First-principles data

## dissociative ionization of gas-phase InHF by electron impact to give InF⁺ + H + 2e⁻
PBE0-D3(BJ)//ωB97X-D3(BJ) results
remark: not checked against measurements
thermochemical reaction threshold ΔE(0 K): 10.61 eV

## dissociative electron ionisation of an isolated ZnClBr molecule giving neutral ZnCl, Br⁺ and 2 outgoing electrons
CCSD(T)//ωB97X-D3(BJ) results
remark: not checked against measurements
thermochemical reaction threshold ΔE(0 K): 15.61 eV

## the gas-phase dissociative electron attachment e⁻ + SOF2 → SF2⁻ + O
B2GP-PLYP-D3(BJ)//ωB97X-D3(BJ) results
remark: not checked against measurements
thermochemical reaction threshold ΔE(0 K): 3.87 eV

## electron ionization of gaseous ScCl<sub>3</sub>(AsH<sub>3</sub>) with neutral loss of ScCl<sub>3</sub> to leave AsH<sub>3</sub>⁺ and 2 free electrons
PBE0-D3(BJ)//ωB97X-D3(BJ) results
remark: not checked against measurements
thermochemical reaction threshold ΔE(0 K): 10.52 eV

## gas-phase DEA channel YCl<sub>3</sub>(C<sub>2</sub>H<sub>4</sub>) + e⁻ → YCl<sub>3</sub>⁻ + C<sub>2</sub>H<sub>4</sub>
B2GP-PLYP-D3(BJ)//ωB97X-D3(BJ) results
remark: not checked against measurements
thermochemical reaction threshold ΔE(0 K): -0.66 eV

## gas-phase dissociative ionization e⁻ + In(NMe3) → In + NMe3⁺ + 2 e⁻
CCSD(T)//ωB97X-D3(BJ) results
remark: not checked against measurements
thermochemical reaction threshold ΔE(0 K): 8.21 eV

## the gas-phase dissociative electron attachment e⁻ + HfMe(NMe2)2 → HfMe(NMe2)⁻ + NMe2
r2SCAN-D4//ωB97X-D3(BJ) results
remark: not checked against measurements
thermochemical reaction threshold ΔE(0 K): 3.65 eV

## gas-phase dissociative ionization e⁻ + Et2S2 → CH3CH2SSCH2⁺ (rearranged) + CH3 + 2 e⁻, parent molecule: diethyl disulfide
B2GP-PLYP-D3(BJ)//ωB97X-D3(BJ) results
remark: not checked against measurements
thermochemical reaction threshold ΔE(0 K): 10.16 eV

## gas-phase ion-pair formation e⁻ + GeMeCl3 → GeCl3⁻ + CH3⁺ + e⁻
B2GP-PLYP-D3(BJ)//ωB97X-D3(BJ) results
remark: not checked against measurements
thermochemical reaction threshold ΔE(0 K): 9.30 eV

## gas-phase dissociative electron attachment e⁻ + TeCl(NHMe) → Te(NHMe) + Cl⁻
PBE0-D3(BJ)//ωB97X-D3(BJ) results
remark: not checked against measurements
thermochemical reaction threshold ΔE(0 K): -0.74 eV

## the gas-phase dissociative ionization e⁻ + RhCp(CO)(SMe2) → RhCp(CO)⁺ + Me2S + 2 e⁻
ωB97M-V//ωB97X-D3(BJ) results
remark: not checked against measurements
thermochemical reaction threshold ΔE(0 K): 8.40 eV

## gas-phase formation of a rearranged OAc⁺ ion via e⁻ + Sn(OAc)<sub>2</sub> → Sn(OAc) + OAc⁺ + 2e⁻
B2GP-PLYP-D3(BJ)//ωB97X-D3(BJ) results
remark: not checked against measurements
thermochemical reaction threshold ΔE(0 K): 11.80 eV

## gas-phase dissociative ionization e⁻ + AcOMe → OAc⁺ (rearranged) + CH3 + 2 e⁻, parent molecule: methyl acetate
ωB97M-V//ωB97X-D3(BJ) results
thermochemical reaction threshold ΔE(0 K): 11.38 eV

## electron-induced dipolar dissociation of gaseous V(O)H into H⁻ and VO⁺
B2GP-PLYP-D3(BJ)//ωB97X-D3(BJ) results
remark: not checked against measurements
thermochemical reaction threshold ΔE(0 K): 9.10 eV

## the gas-phase dissociative electron attachment e⁻ + GeH2MeCl → GeH2Cl⁻ + CH3
CCSD(T)//ωB97X-D3(BJ) results
remark: not checked against measurements
thermochemical reaction threshold ΔE(0 K): 1.10 eV

## gas-phase dissociative ionization e⁻ + In(NMe3) → In⁺ + NMe3 + 2 e⁻
B2GP-PLYP-D3(BJ)//ωB97X-D3(BJ) results
remark: not checked against measurements
thermochemical reaction threshold ΔE(0 K): 6.19 eV

## gas-phase dissociative electron attachment e⁻ + YH(OMe)2 → YH(OMe)⁻ + OCH3
r2SCAN-D4//ωB97X-D3(BJ) results
remark: not checked against measurements
thermochemical reaction threshold ΔE(0 K): 3.95 eV

## gas-phase dissociative ionization e⁻ + Mo(NtBu)F → Mo(NtBu) + F⁺ + 2 e⁻
ωB97M-V//ωB97X-D3(BJ) results
remark: not checked against measurements; a ground state's spin is unsure
thermochemical reaction threshold ΔE(0 K): 23.62 eV

## gas-phase dissociative ionization e⁻ + 1,2,4,5-C6H2F4 → C6H2F3 (SMILES Fc1[c]cc(F)c(F)c1) + F⁺ + 2 e⁻, parent molecule: 1,2,4,5-tetrafluorobenzene
B2GP-PLYP-D3(BJ)//ωB97X-D3(BJ) results
remark: this method's mean absolute error is over its lab check's limit
thermochemical reaction threshold ΔE(0 K): 22.68 eV

## gas-phase electron-impact dissociative ionization e + FeF(CO)<sub>3</sub> → FeF(CO)<sub>2</sub>⁺ + CO + 2e
ωB97M-V//ωB97X-D3(BJ) results
remark: not checked against measurements; a ground state's spin is unsure
thermochemical reaction threshold ΔE(0 K): 8.18 eV

## the gas-phase dissociative electron attachment e⁻ + TiF(NH2) → Ti(NH2)⁻ + F
B2GP-PLYP-D3(BJ)//ωB97X-D3(BJ) results
remark: not checked against measurements
thermochemical reaction threshold ΔE(0 K): 5.84 eV

## polar dissociation of an isolated ScH<sub>2</sub>(OH) molecule to ScH<sub>2</sub>⁺ and OH⁻ by electron impact
CCSD(T)//ωB97X-D3(BJ) results
remark: not checked against measurements; a ground state's spin is unsure
thermochemical reaction threshold ΔE(0 K): 10.78 eV

## gas-phase ion-pair formation e⁻ + TaF4(NHMe) → TaF3(NHMe)⁺ + F⁻ + e⁻
ωB97M-V//ωB97X-D3(BJ) results
remark: not checked against measurements
thermochemical reaction threshold ΔE(0 K): 9.43 eV

## gas-phase dissociative ionization e⁻ + InMe2(vinyl) → InMe(vinyl)⁺ + CH3 + 2 e⁻
PBE0-D3(BJ)//ωB97X-D3(BJ) results
remark: not checked against measurements
thermochemical reaction threshold ΔE(0 K): 8.50 eV

## gas-phase dissociative ionization e⁻ + AlMe2(dmae) → AlMe(dmae) + CH3⁺ + 2 e⁻, dmae: 2-dimethylaminoethoxo
ωB97M-V//ωB97X-D3(BJ) results
remark: not checked against measurements
thermochemical reaction threshold ΔE(0 K): 13.58 eV

## electron-induced dipolar dissociation of gaseous SeOF<sub>2</sub> into F⁻ and SeOF⁺
r2SCAN-D4//ωB97X-D3(BJ) results
remark: not checked against measurements
thermochemical reaction threshold ΔE(0 K): 10.38 eV

## dissociative electron ionisation of isolated RuCl2(CO)2 (products: RuCl2(CO), CO⁺, 2 e⁻)
ωB97M-V//ωB97X-D3(BJ) results
remark: not checked against measurements
thermochemical reaction threshold ΔE(0 K): 15.60 eV

## dissociative electron ionisation of isolated C<sub>5</sub>F<sub>12</sub> to CF<sub>3</sub>CF<sub>2</sub>CFCF<sub>2</sub>CF<sub>3</sub>⁺ + F + 2e⁻ (cation rearranged), parent molecule: perfluoropentane
ωB97M-V//ωB97X-D3(BJ) results
thermochemical reaction threshold ΔE(0 K): 14.08 eV

## polar dissociation of an isolated In(NCO)<sub>3</sub> molecule to In(NCO)<sub>2</sub>⁺ and NCO⁻ by electron impact
r2SCAN-D4//ωB97X-D3(BJ) results
remark: not checked against measurements
thermochemical reaction threshold ΔE(0 K): 8.18 eV

## dissociative electron ionisation of an isolated CHFBr<sub>2</sub> molecule giving neutral CHBr<sub>2</sub>, F⁺ and 2 outgoing electrons
B2GP-PLYP-D3(BJ)//ωB97X-D3(BJ) results
remark: this method's mean absolute error is over its lab check's limit
thermochemical reaction threshold ΔE(0 K): 21.87 eV

## gas-phase electron-impact dissociative ionization e + ZrF<sub>3</sub>(OH) → ZrF<sub>3</sub>⁺ + OH + 2e
r2SCAN-D4//ωB97X-D3(BJ) results
remark: not checked against measurements
thermochemical reaction threshold ΔE(0 K): 13.27 eV

## the gas-phase dissociative electron attachment e⁻ + InMe(acac) → InMe + acac⁻, acac: acetylacetonato
PBE0-D3(BJ)//ωB97X-D3(BJ) results
remark: not checked against measurements
thermochemical reaction threshold ΔE(0 K): -0.31 eV